[transition-state theory on HSE06-D3(BJ)//r²SCAN+rVV10 with a CCSD(T) cluster correction] α-cristobalite SiO2(101) at a hydroxyl coverage of 4.9 nm⁻² (one OH per silanol Si), reaction O-SiHCl2* + NH2 → O-SiCl2* + NH3 (hydrogen abstraction by a radical; following O-H* + SiHCl3 → O-SiHCl2* + HCl; the grafted Si is bonded to one O of the surface), cell area 1.63 nm² (remark: not checked against measurements; depends by tenths of an eV on whether the radical is hydrogen-bonded; depends on whether the radical takes a hydrogen bond): log10 of the rate of crossing the barrier in s⁻¹ (from the gas at 1 Torr, per free site, 100 °C) = 0.1, log10 of the rate of crossing the barrier in s⁻¹ (from the gas at 1 Torr, per free site, 200 °C) = 0.9, log10 of the rate of crossing the barrier in s⁻¹ (from the gas at 1 Torr, per free site, 300 °C) = 1.5, log10 of the rate of crossing the barrier in s⁻¹ (from the gas at 1 Torr, per free site, 400 °C) = 1.9
[transition-state theory on HSE06-D3(BJ)//r²SCAN+rVV10] otherwise H-covered Si(110), reaction SiH4(g) → SiH3* + H* (dissociative adsorption) at two bonded surface atoms (bare Si and bare Si), 1.25 nm² cell (remark: r2SCAN+rVV10 missed its lab check on barriers): log10 of the rate of crossing the barrier in s⁻¹ (from the gas at 1 Torr, per free site, 400 °C) = 2.8, log10 of the rate of crossing the barrier in s⁻¹ (from the gas at 1 Torr, per free site, 600 °C) = 2.8, log10 of the rate of crossing the barrier in s⁻¹ (from the gas at 1 Torr, per free site, 800 °C) = 2.8, log10 of the rate of crossing the barrier in s⁻¹ (from the gas at 1 Torr, per free site, 1000 °C) = 2.9, log10 of the rate constant of crossing the barrier in s⁻¹ (from the adsorbed state, 400 °C) = 9.3, log10 of the rate constant of crossing the barrier in s⁻¹ (from the adsorbed state, 600 °C) = 9.9